LC-ωPBE-D3(BJ)/SMD//B3LYP-D4 run on aqueous cleavage of the Hf-O bond of Hf(OH)3-OSi(OH)3 (a cluster model of a silicate of Hf) by water, +3 explicit H2O, pure H2O, hydrolysis (remark: this method missed its lab check; the metal has fewer neighbors than in many solids, so may react far more easily than its film; the metal may hold too few waters; ωB97M-V's barriers on metals are below measured ones; forms with a further bridge, which can be much lower, were left out) finished: effective activation Gibbs energy at 25 °C (maximum rise above the lowest preceding minimum, reactants included) = 49.5 kJ/mol, log10 of the Eyring rate constant per bond (s⁻¹) in pure water at 25 °C = 4.1
RPBE run on single Cu adatom on the Mo(110) surface alloy with 25 at.% Zr in the outermost layer (remark: the same calculation in r2SCAN+rVV10 missed its lab check on metal adatoms; the added element's arrangement is assumed) finished: adatom binding energy relative to the free atom (negative = bound) = -3.095 eV
DFT-HSE06 run on wurtzite AlN in P6₃mc, O–vacancy defect pair (O_N–V_N), charge +1, spin 1/2, about Cs symmetry, nucleus: Al with 2 N at 1.88 Å and 1 O at 1.99 Å, with the most spin (remark: the isotropic part lacks core polarization) finished: aluminum-27 A-tensor principal value closest to zero = 387 MHz, aluminum-27 A-tensor principal value ranked second by magnitude = 393 MHz, largest-magnitude principal component of A(²⁷Al) = 451 MHz
DD-PBE0 run on fluorine-on-oxygen substitutional defect in InGaZnO₄ (amorphous), at an O site originally bonded to Ga at 1.92 Å, Zn at 2.00 Å, Ga at 2.11 Å, In at 2.25 Å (remark: a learned potential made the glass; not checked against measurements; one site in one model) finished: (1+/1-) CTL below the CBM = -0.35 eV
transition-state theory on ωB97M-V//PBE0-D3(BJ) run on gas-phase reaction NiCl2 + SiH4 → NiHCl + SiH3Cl (remark: not checked against measurements; the saddle lies below the separated products; the program warned about an electronic state; oxidative addition wasn't searched) finished: decadic logarithm of the rate per molecule (s⁻¹) at T = 200 °C with 100 Pa of the co-reactant = -1.9, decadic logarithm of the rate per molecule (s⁻¹) at T = 300 °C with 100 Pa of the co-reactant = -0.8, decadic logarithm of the rate per molecule (s⁻¹) at T = 400 °C with 100 Pa of the co-reactant = 0.0
DFT-PBEsol run on AlSc in Pm3̄m, random substitution of aluminum by scandium, 12% of Al sites, equivalent to 6.1 per 100 total lattice sites (remark: run without spin, though such a defect may be magnetic) finished: N(EF) = 0.75 states/(eV atom)
DFT-r2SCAN run on amorphous 1:2:1 indium-gallium-zinc oxide, O atom (bonded to 1 In, 1 Ga and 2 Zn at 1.89 to 2.20 Å), non-defective cell, melt-quench realization 1 (remark: such values missed their lab check; a learned potential made the glass) finished: ¹⁷O quadrupole coupling C_Q (eQV_zz/h) = -2.70 MHz, ηQ = 0.61
RPBE//rev-vdW-DF2 run on cyclo[CH₂CH₂CH₂CH₂CH₂]* → cyclo[CH₂CH₂CH₂CH₂CH]* + H* on N/Ti-terminated TiN(100) (remark: not checked against measurements) finished: reaction energy for separately adsorbed reactants and products = 1.29 eV
HSE06 ΔSCF on r2SCAN+rVV10 geometries run on amorphous SiO2 with 4.1 OH per nm², surface Si atom (bonded to 3 O, and to F of the adsorbate; 1.7 Å below the adsorbate-free surface's top heavy atom) beside reacted F2 (split into F (on Si) and FHO (with OH from the slab, with no bond to the surface)), coverage 0.69 per nm² (remark: its lab check passed, but had no case like this; one small patch, and a learned potential made the glass; the surface is metastable, as it has a lower form; other products may be lower) finished: BE(Si 2p3/2) relative to E_vac of the surface prior to adsorption (single-line experimental calibration) = 109.20 eV, Si 2p3/2 relative binding energy (substrate line set to zero) = 0.29 eV
DFT-PBEsol run on Cu in Fm3̄m, hop of a single V impurity into an adjacent Cu vacancy, jump distance 2.53 Å, fractional displacement (0, 0.5, 0.5) (remark: not checked against measurements; sensitive to the k-points; not relaxed in its magnetic state) finished: forward hop barrier = 0.61 eV
DFT-r2SCAN run on monoclinic (P21/c) Hf0.5Zr0.5O2 with Y on 6.25% of the cation sites and compensating vacancies on 1.56% of the O sites, clamped to the polar phase's (001) plane at +2% biaxial strain, in its own lowest orientation, one quasi-random Hf15Zr15Y2O63 cell (remark: not checked against measurements) finished: energy relative to the polar orthorhombic Pca2_1 film = -77.5 meV per formula unit
r2SCAN+rVV10 run on vacant O site near the amorphous HfO₂/monolayer WS₂ interface, in a-HfO₂, 1.1 Å from interface 1, site bonded to 2 Hf, EF at the monolayer WS₂ VBM, referenced to molecular O₂ (remark: one site in one model; the defect moves or rebonds away from this site; a lower structure may be missing; not checked against measurements) finished: formation energy of the defect with charge q = +2 = 0.80 eV